Calculated properties

crystal, functional, remark, result
gas-phase reaction WOCl3 → WOCl2 + Cl, r2SCAN+rVV10//PBE0-D3(BJ), a ground state's spin is unsure, enthalpy change for the reaction at 298 K 378.7 kJ/mol
gas-phase reaction HfCl3(NiPr2) → HfHCl3 + iPrN=CMe2, r2SCAN-D4//PBE0-D3(BJ), not checked against measurements, ΔH(298 K) of reaction 212.8 kJ/mol
the gas-phase ligand exchange HfCl4 + BH3 → HfHCl3 + BH2Cl, CCSD(T)//ωB97X-D3(BJ), not checked against measurements, molar reaction enthalpy Δ_rH at T = 298 K 102.6 kJ/mol
gas-phase ligand exchange InCp + AlCl3 → InCl + AlCpCl2, PW6B95-D3(BJ)//ωB97X-D3(BJ), not checked against measurements, molar reaction enthalpy Δ_rH at T = 298 K 17.2 kJ/mol
the gas-phase reaction SbH2(OiPr) → SbH3 + Me2CO, PBE0-D3(BJ), not checked against measurements, "ΔH(298 K) of reaction 48.9 kJ/mol; ΔrS(298 K, 1 bar) 158 J/(mol K)"
gas-phase reaction CoBr2 + NH3 → CoBr(NH2) + HBr, CCSD(T)//PBE0-D3(BJ), not checked against measurements; a large T1 diagnostic, ΔH(298 K) of reaction 111.4 kJ/mol
gas-phase reaction Ga(NEtMe)3 + NH3 → Ga(NH2)(NEtMe)2 + HNEtMe, CCSD(T)//PBE0-D3(BJ), not checked against measurements, ΔH(298 K) of reaction -3.4 kJ/mol
gas-phase reaction SiH2(NMe2)2 + H2O → SiH(NMe2)2(OH) + H2, ωB97M-V//PBE0-D3(BJ), -, ΔH(298 K) of reaction -103.8 kJ/mol; reaction Gibbs free energy at 298 K and 1 bar -96 kJ/mol; reaction Gibbs free energy at 500 K and 1 bar -91 kJ/mol; reaction Gibbs free energy at 700 K and 1 bar -87 kJ/mol